Simulation summary

When C on N's site at the threading screw (c-type) dislocation in aluminum nitride (AlN) [P6<sub>3</sub>mc, #186] (Burgers vector [0001], line along [0001], lowest core structure found, one defect per 10.0 Å of line) is calculated with HSE06 on r2SCAN geometries (remark: the same calculation in r2SCAN missed its lab check in Si), the binding energy to the dislocation (positive if they attract, charge -1) is 1.55 eV and the binding energy to the dislocation (positive if they attract, charge +1) is 4.72 eV.
We ran HSE06 on r2SCAN geometries on the As vacancy at the As core of the Frank partial of vacancy type in gallium arsenide (GaAs) [F-43m, #216] (Burgers vector 1/3⟨111⟩, line along ⟨110⟩, fault plane (111), lowest core structure found, one defect per 16.0 Å of line) (remark: the same calculation in r2SCAN missed its lab check in Si; includes the potential of a charged line, which depends on the cell; may include the metastable core's own relaxation) and found that its binding energy to the dislocation (positive if they attract, charge +1) is 2.92 eV and its binding energy to the dislocation (positive if they attract, charge -1) is 2.84 eV.
We ran r2SCAN on interstitial Ge at the perfect screw dislocation in Si [Fd-3m, #227] (Burgers vector 1/2⟨110⟩, line along ⟨110⟩, core structure: glide set, reconstructed with a double period, one defect per 15.4 Å of line) (remark: this method missed its lab check) and found that its binding energy to the dislocation (positive if they attract, Fermi level 0.21 eV above the valence band) is 2.43 eV and its binding energy to the dislocation (positive if they attract, Fermi level 0.57 eV above the valence band) is 2.89 eV.
We ran r2SCAN on Nb on Si's site at the C core of the Lomer edge dislocation in SiC [F-43m] (Burgers vector 1/2⟨110⟩, line along ⟨110⟩, glide plane (001), core structure: 5/7 ring, one defect per 12.3 Å of line) (remark: this method missed its lab check in Si; the crystal between the cell's cores is strongly sheared) and found that its binding energy to the dislocation (positive if they attract, charge +1) is 1.35 eV.
When the In vacancy at the P core of the Lomer edge dislocation in indium phosphide (InP) [F-43m, #216] (Burgers vector 1/2⟨110⟩, line along ⟨110⟩, glide plane (001), core structure: 5/7 ring, one defect per 16.7 Å of line) is calculated with dielectric-dependent r2SCAN hybrid on r2SCAN geometries (remark: the same calculation in r2SCAN missed its lab check in Si; includes the potential of a charged line, which depends on the cell; the crystal between the cell's cores is strongly sheared; a neighbour fills the vacancy at the core or in the bulk), the binding energy to the dislocation (positive if they attract, charge +1) is 2.28 eV.
We ran r2SCAN on O on N's site at the perfect basal screw dislocation in gallium nitride (GaN) [P6<sub>3</sub>mc, #186] (Burgers vector 1/3⟨11-20⟩, line along ⟨11-20⟩, core structure: shuffle set, in the middle of a six-membered ring, one defect per 12.7 Å of line) (remark: this method missed its lab check in Si) and found that its binding energy to the dislocation (positive if they attract, charge +1) is 0.63 eV.